Simulation summary

gaseous Ni(OH)(dmap)⁺, doublet, cation of: (1-dimethylamino-2-propoxo)(hydroxo)nickel | ωB97X-D3(BJ) | Hirshfeld atomic charge of Ni: 0.53 e | OH group charge (Hirshfeld): -0.10 e | Hirshfeld charge on the 1-dimethylamino-2-propoxo ligand: 0.58 e | Hirshfeld atomic spin population of nickel: 0.70 | Hirshfeld spin population on the hydroxo ligand: 0.14 | Hirshfeld spin population on the 1-dimethylamino-2-propoxo ligand: 0.16